Computed values

Rh$_7$Ca$_3$B$_2$ (#166) by r²SCAN → bulk modulus 144 GPa
BeZn$_3$Se$_4$ (#215) by LDA → bulk modulus 74 GPa
Ta$_7$Ag$_4$SbF$_{48}$ (#1), (1 0 1) facet by r2SCAN+D4 → surface energy 0.20 J/m²
cerium scandate (CeScO$_3$) (#62) by r²SCAN → formation energy -3.79 eV per atom